Calculated properties

At the ωB97M-V//ωB97X-D3(BJ) level, the electron-impact appearance of SnH$_{3}$⁺ from gaseous SnH$_{3}$(hmds), with neutral hmds and 2 e⁻ as co-products (hmds: bis(trimethylsilyl)amido) (remark: not checked against measurements) shows a 0 K thermochemical limit for the reaction of 10.98 eV.

At the r2SCAN+rVV10 level, the reaction Si-O + CH3OH → Si-OCH3 + H-O of one molecule with one Si-O bond in amorphous HfSiO4 (at one 1.62 Å bond picked for a low transition state, with the attacked Si bonded to 4 O, and the leaving O to 1 Si and 2 Hf at angles of 93° and 171° to the bond, with the molecule beside it, before it reacts) (remark: a learned potential made the glass; other bonds change too) shows a distance between the attacked Si and the leaving O of 1.61 Å, a Si···O separation of the attacked centre and the guest molecule's O of 2.95 Å, an O(molecule)–H(transferred) distance of 0.98 Å and a d(O_leaving–H_transferred) of 2.78 Å.

At the harmonic transition-state theory on rev-vdW-DF2 level, loss of CO from adsorbed Ru(CO)$_{4}$, giving Ru(CO)$_{3}$* and CO*, on Al-terminated RuAl(100) already carrying 1.9 CH$_{3}$CH(CH$_{2}$)CH$_{3}$ per nm² (1.07 nm² cell) (remark: this method missed its lab check on clean surfaces' barriers; may be too fast, as any rise to the separated fragments isn't counted) shows a common logarithm of the reaction probability per surface collision from the gas phase at 300 °C, layer blocking not included of 0.0.

At the r2SCAN ΔSCF level, an In atom (neighbours O at 2.08, 2.08, 2.12, 2.16 and 2.23 Å; nearest metal Ga at 3.08 Å; 2.07 Å from the defect) at an O vacancy (charge +2; the missing O was bonded to 2 In and 1 Ga; nearest metals In at 2.1 Å, In at 2.4 Å, Ga at 2.8 Å, Ga at 3.1 Å and Zn at 3.3 Å) in amorphous In-Ga-Zn oxide (In:Ga:Zn = 2:3:1) (remark: not checked against measurements; a learned potential made the glass; includes a lasting rearrangement of the glass; without the cell's charged background, about 0.2 eV higher per unit of positive charge) shows an E$_{B}$(In 3d) − ⟨E$_{B}$(In 3d, defect-free film)⟩ of 0.18 eV.

At the r2SCAN+rVV10 level, the Mo(110)/w-Al$_{0.67}$Sc$_{0.33}$N(0001)/Mo(110) capacitor in short circuit (8 cation planes thick, ordered alloy with zigzag chains of the rarer cation, bcc Mo strained to fit the film, abrupt single-domain model, polarized from bottom to top, with one N vacancy in the layer of cation plane 2 from the bottom, one per 83 Å², neutral cell, planes counted from the interface that the polarization points away from) (remark: not checked against measurements) shows an out-of-plane polar offset Δz(cation–anion) at cation plane 1 of 0.47 Å, an out-of-plane polar offset Δz(cation–anion) at cation plane 2 of 0.49 Å, an out-of-plane polar offset Δz(cation–anion) at cation plane 3 of 0.52 Å, an out-of-plane polar offset Δz(cation–anion) at cation plane 4 of 0.52 Å, an out-of-plane polar offset Δz(cation–anion) at cation plane 5 of 0.52 Å and an out-of-plane polar offset Δz(cation–anion) at cation plane 6 of 0.52 Å.

At the TASK level, an As vacancy in the interfacial region of pseudomorphic In$_{0.5}$Ga$_{0.5}$As on InP(001) (0.8 Å into the In0.5Ga0.5As from interface 1, at a site bonded to 1 Ga + 3 In) (remark: one site in one model; one charge is only metastable; not converged with the cell's size; the same calculation in HSE06 missed its lab check) shows an E(-1/-2) − E$_{V}$, with E$_{V}$ of In$_{0.5}$Ga$_{0.5}$As of 1.17 eV and an E(-2/-3) − E$_{V}$, with E$_{V}$ of In$_{0.5}$Ga$_{0.5}$As of 1.23 eV.

According to r2SCAN with semicore states, an O atom (bonded to 3 Ga at 1.81 to 2.21 Å) in amorphous Ga2O3 (defect-free, quenched sample 7) (remark: such values missed their lab check; a learned potential made the glass) has an oxygen-17 quadrupolar coupling C_Q of 4.25 MHz.

According to harmonic transition-state theory on RPBE//rev-vdW-DF2, the reaction Co(CH2CHCH2)(CO)3* → Co(CH2CHCH)(CO)3* + H* on Co/Si-terminated CoSi(100) precovered with 2.6 N(CH3)2 per nm² (1.56 nm² cell) (remark: an adsorbed state may be short-lived; may be too fast, as any rise to the separated fragments isn't counted; the reactant is unbound in this method, so this means little) has a log10 k$_{f}$(200 °C) in s⁻¹ of 10.4, a log10 k$_{f}$(300 °C) in s⁻¹ of 11.0 and a log10 k$_{f}$(400 °C) in s⁻¹ of 11.4.

At the HSE06 level, a defect pair of a hydrogen interstitial defect and a cadmium atom occupying an indium lattice site (H$_{\mathrm{i}}$–Cd$_{\mathrm{In}}$) in ZB InP (in its lowest form at each charge) shows a defect relaxation volume for q = 0 of 11.5 Å^3, a dE_f/dε for biaxial strain in the (001) plane, tension positive, q = 0 of -46 meV/%, a strain derivative of the defect formation energy for uniaxial stress along [110] (tensile strain positive), charge state 0, minimum over defect orientations of -28 meV/% and a strain derivative of the defect formation energy for uniaxial stress along [110] (tensile strain positive), charge state 0, maximum over defect orientations of -18 meV/%.

At the r2SCAN level, an iron atom occupying a titanium lattice site (FeTi) in anatase TiO$_{2}$ (net spin 3 μB at charge +1 and 4 μB at charge 0) (remark: the same atoms are lower as another defect; from an extrapolated curve; such barriers missed their lab check, and real ones can be far lower) shows a classical electron-capture energy barrier from the crossing of the configuration-coordinate curves, initial charge +1 of 0.11 eV.

According to LDA, a 5-layer stack of H-MoTe2 in AbA BcB CaC BcB AbA stacking (sites lettered from the bottom, anions in capitals) (remark: not checked against measurements) has a vdW gap d$_{vdW}$ between layers 1 and 2 from the bottom (atomic plane to atomic plane) of 3.331 Å, a vdW gap d$_{vdW}$ between layers 2 and 3 from the bottom (atomic plane to atomic plane) of 3.339 Å, a vdW gap d$_{vdW}$ between layers 3 and 4 from the bottom (atomic plane to atomic plane) of 3.339 Å and a vdW gap d$_{vdW}$ between layers 4 and 5 from the bottom (atomic plane to atomic plane) of 3.331 Å.

At the r2SCAN on HSE06 geometries level, a defect pair of a hydrogen interstitial defect and a zirconium atom occupying an aluminum lattice site (H$_{\mathrm{i}}$–Zr$_{\mathrm{Al}}$) in alpha-Al$_{2}$O$_{3}$ in R$\bar{3}$c (charge -2, spin 1, about C3 symmetry, nucleus: Al with 6 O at 1.84 to 1.98 Å, 4.77 Å from the atom with the most spin, mean of 3 alike) (remark: the sign means little, as η is near 1) shows a ²⁷Al nuclear quadrupole coupling constant (NQCC) of 2.21 MHz.

According to PBEsol, layered hexagonal (held flat) Al0.75Sc0.25N with C on 2.08% of the anion sites and O on 2.08% of the anion sites (stress-free, one quasi-random Al36Sc12CN46O cell) (remark: not checked against measurements) has a lattice parameter a of 3.396 Å and a unit-cell dimension along the c axis of 4.266 Å.

At the PBEsol level, isolated Zr(ads) at step B (triangular microfacet) of Ti(0001) shows a nearest-neighbour distance to Ti at the foot of the step of 2.53 Å and a size of the Hirshfeld local spin moment at the step foot of 0.00 μB.

At the BEEF-vdW on rescaled rev-vdW-DF2 geometries level, atomic P adsorbed on stepped Rh(211) (1.4 P atoms/nm², most stable site) (remark: the same calculation in rev-vdW-DF2 missed its lab check on pure metals) shows an adsorption energy of P relative to gas-phase PH$_{3}$ − 3/2 H$_{2}$ (negative = exothermic) of -2.65 eV.

According to HSE06 on r2SCAN geometries, an In atom (bonded to 5 O; 3.68 Å from the defect) at an O vacancy (charge 0; the missing O was bonded to 1 In, 1 Ga and 1 Zn; nearest metals Ga at 1.4 Å, Zn at 1.6 Å, In at 2.1 Å, Zn at 3.3 Å and Zn at 3.4 Å) in amorphous oxide with a metal composition of In:Ga:Zn = 5:1:3 (remark: such values missed their lab check, which had only other elements; a learned potential made the glass; the sign means little, as η is near 1) has a quadrupole coupling constant C_Q of ¹¹⁵In of -349 MHz.